crystal & symmetry & system & functional & remark & result \\
\hline
HfZrO4 & P2_1, No. 4 & platinum incorporated on the zirconium sublattice, an ordered alloy & r2SCAN & this charge state isn't settled & shortest Pt–O bond length, q = +4 1.93 Å; displacement of Pt from the lattice site in charge state +4 0.35 Å \\
ZrSiO4 & I4_1/amd, No. 141 & platinum incorporated on the zirconium sublattice & DD-RSH-CAM & this charge state isn't settled & shortest Pt–O bond length, q = -1 2.03 Å; displacement of Pt from the lattice site in charge state -1 0.43 Å; shortest Pt–O bond length, q = -2 2.12 Å; displacement of Pt from the lattice site in charge state -2 0.01 Å; shortest Pt–O bond length, q = -3 2.27 Å; displacement of Pt from the lattice site in charge state -3 0.00 Å \\